Formula	Symmetry	System	Theory	Remark	Result
3-atom Mn nucleus on H-terminated Si(111) (1 H per top Si)	-	lowest form found, including any reaction with the surface	rev-vdW-DF2	the same calculation in r2SCAN+rVV10 missed its lab check; it reacts with the surface, and a lower structure may well be missing; its magnetic state differs between methods	binding energy per atom against free atoms (positive if bound) 2.16 eV
one H2O molecule on suspended graphene containing a double vacancy whose 4 edge atoms are replaced by N	-	-	HSE06-D3(BJ) on r2SCAN+rVV10 geometries	r2SCAN+rVV10 missed its lab check on the few such cases measured; one such state, which may not be the lowest	energy relative to the free gas (dissociated and chemisorbed) -0.032 eV
the reaction SiH4* + Br* → SiH3* + HBr* on Si-terminated Mo3Si(110) precovered with 7.4 Br per nm²	-	1.35 nm² cell	optB88-vdW//rev-vdW-DF2	the same calculation in rev-vdW-DF2 missed its lab check on clean surfaces' barriers; the barrier may be too high, as the path starts above the reactants' lowest state; the layer rearranges into a higher form than its reference, and a lower one may exist; only an estimate, as no saddle converged; it binds differently on the clean surface	energy of the transition state less that on the clean surface, both relative to the gas 4.30 eV
cubic TiC	Fm-3m	Cl in an interstitial position (Cl_i), another low site, Cl takes a site of C and pushes that atom out, Cl next to 6 Ti and 5 C, host C displaced off the lattice sites, 0.05 Å from the nearest ideal C site	PBEsol on rescaled r2SCAN geometries	not checked against measurements; the lowest interstitial has a host atom off its site, which may take a high barrier to reach	relative energy (above r2SCAN's most stable site, which has Cl next to 6 Ti and 4 C, host C displaced off the lattice sites; without zero-point energy) 0.22 eV
breaking of the Si–H bond in SiF3-H by HF plus H3O⁺ in water	-	3 further explicit waters, etchant at 1 mol/L, its parts already together, associative path	PBE0-D3(BJ)/SMD//B3LYP-D4	this method missed its lab check	Gibbs energy of the reactant complex relative to the separated reactants (25 °C) 31.5 kJ/mol; Gibbs energy of the first transition state relative to the separated reactants (Si-F forms, Si-O forms and H transfer, 25 °C) 72.5 kJ/mol; Gibbs energy of the intermediate relative to the separated reactants (adduct, 25 °C) 62.3 kJ/mol; Gibbs energy of the second transition state relative to the separated reactants (Si-H breaks and H transfer, 25 °C) 79.5 kJ/mol; Gibbs energy of the product complex relative to the separated reactants (25 °C) -35.1 kJ/mol
amorphous phase of In-Ga-Zn-O with 5:1:3 cation stoichiometry	-	O atom (bonded to 3 In; to 4 In without the defect; 2.92 Å from the defect) at an O vacancy (charge +2; the missing O was bonded to 2 In and 1 Ga; nearest metals In at 1.4 Å, In at 2.5 Å, Zn at 2.9 Å, Ga at 3.0 Å and Zn at 3.3 Å)	HSE06 on r2SCAN geometries	such values missed their lab check; a learned potential made the glass; includes a lasting rearrangement of the glass	quadrupole coupling C_Q of ¹⁷O 5.26 MHz
Ta(NtBu)(NEt2)3 adsorbed on hydroxylated rutile SnO2(110), with 4.7 terminal OH and 4.7 bridging OH per nm²	-	coverage 0.58 per nm², reacted: TaC16H40N4 (with H from the surface, on O)	r2SCAN+rVV10	not checked against measurements; depends on the slab's thickness; other products may be lower	reactive adsorption energy from the gas (negative if exothermic) -2.00 eV
the reactant complex of the gas-phase oxidative addition CoH(PF3)3 + NH3 → CoH2(NH2)(PF3)3	-	singlet	PBE0-D3(BJ)//ωB97X-D3(BJ)	not checked against measurements	enthalpy at 298 K relative to the separated reactants -136.9 kJ/mol